IrLa2Cl (space group R-3m)
functional: r2SCAN+rVV10
plasma frequency: 2.40 eV
rms Fermi velocity: 4.42 ×10⁵ m/s
resistivity times mean free path: 39.7 ×10⁻¹⁶ Ω m²
lowest plasma frequency: 0.96 eV
highest plasma frequency: 2.86 eV
resistivity times mean free path along best axis: 28.5 ×10⁻¹⁶ Ω m²

Au3Y (space group Pm-3n)
functional: DFT-r2SCAN
plasma frequency: 2.64 eV
rms Fermi velocity: 6.84 ×10⁵ m/s
resistivity times mean free path: 54.7 ×10⁻¹⁶ Ω m²

Ca2PdCu (space group P21/m)
functional: DFT-r2SCAN
plasma frequency: 4.19 eV
rms Fermi velocity: 6.37 ×10⁵ m/s
resistivity times mean free path: 19.4 ×10⁻¹⁶ Ω m²
lowest plasma frequency: 3.31 eV
highest plasma frequency: 5.04 eV
resistivity times mean free path along best axis: 14.1 ×10⁻¹⁶ Ω m²

Al2AgLa2 (space group C2/m)
functional: DFT-r2SCAN
plasma frequency: 2.68 eV
rms Fermi velocity: 3.48 ×10⁵ m/s
resistivity times mean free path: 25.5 ×10⁻¹⁶ Ω m²
lowest plasma frequency: 2.48 eV
highest plasma frequency: 2.92 eV
resistivity times mean free path along best axis: 22.1 ×10⁻¹⁶ Ω m²

LaGdZn6Si3 (space group P-6)
functional: DFT-r2SCAN
plasma frequency: 1.58 eV
rms Fermi velocity: 3.63 ×10⁵ m/s
resistivity times mean free path: 80.1 ×10⁻¹⁶ Ω m²
lowest plasma frequency: 1.45 eV
highest plasma frequency: 1.82 eV
resistivity times mean free path along best axis: 64.9 ×10⁻¹⁶ Ω m²

Ag6IrF12 (space group R-3)
functional: DFT-r2SCAN
plasma frequency: 0.58 eV
rms Fermi velocity: 0.73 ×10⁵ m/s
resistivity times mean free path: 114 ×10⁻¹⁶ Ω m²
lowest plasma frequency: 0.49 eV
highest plasma frequency: 0.62 eV
resistivity times mean free path along best axis: 101 ×10⁻¹⁶ Ω m²

ZnPtSrBa (space group R3m)
functional: r2SCAN+rVV10
plasma frequency: 2.60 eV
rms Fermi velocity: 4.21 ×10⁵ m/s
resistivity times mean free path: 34.1 ×10⁻¹⁶ Ω m²
lowest plasma frequency: 2.57 eV
highest plasma frequency: 2.65 eV
resistivity times mean free path along best axis: 33.6 ×10⁻¹⁶ Ω m²

InSr (space group Pmma)
functional: DFT-r2SCAN
plasma frequency: 4.22 eV
rms Fermi velocity: 7.13 ×10⁵ m/s
resistivity times mean free path: 20.8 ×10⁻¹⁶ Ω m²
lowest plasma frequency: 2.99 eV
highest plasma frequency: 5.79 eV
resistivity times mean free path along best axis: 12.1 ×10⁻¹⁶ Ω m²

Ru5MnTa6 (space group Immm)
functional: DFT-r2SCAN
plasma frequency: 3.25 eV
rms Fermi velocity: 3.14 ×10⁵ m/s
resistivity times mean free path: 15.8 ×10⁻¹⁶ Ω m²
lowest plasma frequency: 2.37 eV
highest plasma frequency: 3.92 eV
resistivity times mean free path along best axis: 10.9 ×10⁻¹⁶ Ω m²

PtRh6Mo (space group P4/mmm)
functional: DFT-r2SCAN
plasma frequency: 6.04 eV
rms Fermi velocity: 4.39 ×10⁵ m/s
resistivity times mean free path: 6.46 ×10⁻¹⁶ Ω m²
lowest plasma frequency: 5.46 eV
highest plasma frequency: 6.31 eV
resistivity times mean free path along best axis: 5.96 ×10⁻¹⁶ Ω m²

RhNi5Fe2 (space group Pbam)
functional: DFT-r2SCAN
plasma frequency: 5.03 eV
rms Fermi velocity: 5.07 ×10⁵ m/s
resistivity times mean free path: 12.5 ×10⁻¹⁶ Ω m²
lowest plasma frequency: 4.57 eV
highest plasma frequency: 5.33 eV
resistivity times mean free path along best axis: 11.0 ×10⁻¹⁶ Ω m²

Zn4Mg4Ba3 (space group Immm)
functional: DFT-r2SCAN
plasma frequency: 3.22 eV
rms Fermi velocity: 3.96 ×10⁵ m/s
resistivity times mean free path: 20.5 ×10⁻¹⁶ Ω m²
lowest plasma frequency: 2.94 eV
highest plasma frequency: 3.68 eV
resistivity times mean free path along best axis: 15.7 ×10⁻¹⁶ Ω m²

SrAu6Zn6 (space group Immm)
functional: DFT-r2SCAN
plasma frequency: 5.69 eV
rms Fermi velocity: 8.88 ×10⁵ m/s
resistivity times mean free path: 14.1 ×10⁻¹⁶ Ω m²
lowest plasma frequency: 5.15 eV
highest plasma frequency: 6.51 eV
resistivity times mean free path along best axis: 11.3 ×10⁻¹⁶ Ω m²

NiCu6Zn12 (space group R-3)
functional: DFT-r2SCAN
plasma frequency: 5.71 eV
rms Fermi velocity: 7.45 ×10⁵ m/s
resistivity times mean free path: 11.9 ×10⁻¹⁶ Ω m²
lowest plasma frequency: 5.65 eV
highest plasma frequency: 5.74 eV
resistivity times mean free path along best axis: 11.7 ×10⁻¹⁶ Ω m²

Hf3ScN (space group Pmn2_1)
functional: DFT-r2SCAN
plasma frequency: 1.92 eV
rms Fermi velocity: 1.93 ×10⁵ m/s
resistivity times mean free path: 28.0 ×10⁻¹⁶ Ω m²
lowest plasma frequency: 1.50 eV
highest plasma frequency: 2.27 eV
resistivity times mean free path along best axis: 20.5 ×10⁻¹⁶ Ω m²

V5CsSe8 (space group C2/m)
functional: DFT-r2SCAN
plasma frequency: 0.55 eV
rms Fermi velocity: 1.19 ×10⁵ m/s
resistivity times mean free path: 219 ×10⁻¹⁶ Ω m²
lowest plasma frequency: 0.46 eV
highest plasma frequency: 0.62 eV
resistivity times mean free path along best axis: 170 ×10⁻¹⁶ Ω m²

Zn8MoTa3 (space group P3m1)
functional: DFT-r2SCAN
plasma frequency: 3.18 eV
rms Fermi velocity: 3.90 ×10⁵ m/s
resistivity times mean free path: 20.0 ×10⁻¹⁶ Ω m²
lowest plasma frequency: 2.77 eV
highest plasma frequency: 3.86 eV
resistivity times mean free path along best axis: 13.6 ×10⁻¹⁶ Ω m²

Zr2TiAgN (space group P4/mmm)
functional: DFT-r2SCAN
plasma frequency: 3.24 eV
rms Fermi velocity: 3.87 ×10⁵ m/s
resistivity times mean free path: 19.4 ×10⁻¹⁶ Ω m²
lowest plasma frequency: 2.68 eV
highest plasma frequency: 3.48 eV
resistivity times mean free path along best axis: 17.8 ×10⁻¹⁶ Ω m²

SnSr2BaN (space group P4/mmm)
functional: r2SCAN+rVV10
plasma frequency: 2.96 eV
rms Fermi velocity: 3.75 ×10⁵ m/s
resistivity times mean free path: 24.2 ×10⁻¹⁶ Ω m²
lowest plasma frequency: 2.67 eV
highest plasma frequency: 3.48 eV
resistivity times mean free path along best axis: 22.4 ×10⁻¹⁶ Ω m²

FeHfSb (space group F-43m)
functional: DFT-r2SCAN
plasma frequency: 3.08 eV
rms Fermi velocity: 4.26 ×10⁵ m/s
resistivity times mean free path: 22.7 ×10⁻¹⁶ Ω m²
spin polarisation of current: -100 %

Ti5RhGa2 (space group I4/mmm)
functional: DFT-r2SCAN
plasma frequency: 2.12 eV
rms Fermi velocity: 2.08 ×10⁵ m/s
resistivity times mean free path: 23.6 ×10⁻¹⁶ Ω m²
lowest plasma frequency: 2.11 eV
highest plasma frequency: 2.15 eV
resistivity times mean free path along best axis: 23.2 ×10⁻¹⁶ Ω m²

NiZr2Si (space group Amm2)
functional: DFT-r2SCAN
plasma frequency: 3.48 eV
rms Fermi velocity: 2.84 ×10⁵ m/s
resistivity times mean free path: 12.4 ×10⁻¹⁶ Ω m²
lowest plasma frequency: 2.88 eV
highest plasma frequency: 4.02 eV
resistivity times mean free path along best axis: 9.39 ×10⁻¹⁶ Ω m²

Ti4C2PS (space group P-6m2)
functional: DFT-r2SCAN
plasma frequency: 3.57 eV
rms Fermi velocity: 3.96 ×10⁵ m/s
resistivity times mean free path: 15.8 ×10⁻¹⁶ Ω m²
lowest plasma frequency: 2.82 eV
highest plasma frequency: 3.88 eV
resistivity times mean free path along best axis: 13.3 ×10⁻¹⁶ Ω m²

Er2Cr2C3 (space group C2/m)
functional: DFT-r2SCAN
plasma frequency: 2.19 eV
rms Fermi velocity: 2.61 ×10⁵ m/s
resistivity times mean free path: 27.5 ×10⁻¹⁶ Ω m²
lowest plasma frequency: 1.53 eV
highest plasma frequency: 3.02 eV
resistivity times mean free path along best axis: 14.8 ×10⁻¹⁶ Ω m²